| Compound | Space group | Theory | Result |
|---|---|---|---|
| C8H5NO6 | C2/c, monoclinic | r2SCAN+rVV10 | elastic stiffness constant C46 -6.4 GPa |
| C28H26N2O4Ti | C2, monoclinic | r2SCAN+rVV10 | V/N 9.3 Å^3/atom |
| Ta3B2P | P63/mmc, hexagonal | DFT-r2SCAN | Ta 5d partial density of states at the Fermi level per eV per Ta atom 0.28; B 2p partial density of states at the Fermi level per eV per B atom 0.081; P 3p partial density of states at the Fermi level per eV per P atom 0.082 |
| TlRa2SbO6 | Fm-3m, cubic | DFT-r2SCAN | Tl 6s partial density of states at the Fermi level per eV per Tl atom 0.00; Tl 6p partial density of states at the Fermi level per eV per Tl atom 0.00; Ra 6d partial density of states at the Fermi level per eV per Ra atom 0.001; Sb 5s partial density of states at the Fermi level per eV per Sb atom 0.00; Sb 5p partial density of states at the Fermi level per eV per Sb atom 0.00; O 2p partial density of states at the Fermi level per eV per O atom 0.027 |
| C14H36Cd2Cl8N6 | P-1, triclinic | r2SCAN+rVV10 | hole effective mass at 2° from the a axis 4.2 m_e; hole effective mass along b 25 m_e |
| Sm2MnGa6 | Fm-3m | DFT-r2SCAN | G 47.4 GPa; elastic modulus 119 GPa; Poisson coefficient 0.25; theoretical density 7.53 g cm⁻³; bulk modulus −V(∂P/∂V) 80.3 GPa; universal anisotropy index (5G_V/GR + KV/KR − 6) 0.60 |
| Y2ZnGa2 | P4/mbm | DFT-r2SCAN | main component Vzz of the EFG tensor at Y -5.71 ×10²¹ V/m²; ηQ(Y) 0.50; main component Vzz of the EFG tensor at Zn -0.39 ×10²¹ V/m²; ηQ(Zn) 0.00; abs(CQ) for Zn 1.16 MHz; highest Zn NQR frequency 0.348 MHz |
| ScRh4Zn8 | I4/mmm, tetragonal | DFT-r2SCAN | nearest-neighbour bond length d(Rh–Zn) 2.53 Å; nearest-neighbour bond length d(Sc–Zn) 2.76 Å |